Formula; Space group; System; Theory; Nearest-neighbour Ta–Se distance, charge state +3 [Å]; Ta off-site displacement, q = +3 [Å]; Nearest-neighbour Ta–Se distance, charge state +2 [Å]; Ta off-site displacement, q = +2 [Å]; Nearest-neighbour Ta–Se distance, charge state +1 [Å]; Ta off-site displacement, q = +1 [Å]
α-germanium selenide; Pnma; substitutional Ta impurity at the Ge site; DD-RSH-CAM; 2.37; 2.21; 2.61; 0.55; 2.60; 0.60